DFT results

crystal & case & method & remark & Bader charge on C in the ground state [e] \\
\hline
(101) surface of α-cristobalite SiO$_2$ with a single-silanol density of 4.9 nm⁻² & C atom (in C10H10LaO3; bonded to H and 2 C; C-C 1.38 to 1.49 Å) of the adsorbed product of the step O-La(C5H5)2* + O3 → O-La(C5H5)(C5H5O3)* (earlier: LaCp3 binds at O-H and loses Cp as CpH), coverage 0.61 × 10¹⁴ cm⁻² & r²SCAN on r²SCAN+rVV10 geometries & the product may have lower forms & -0.23 \\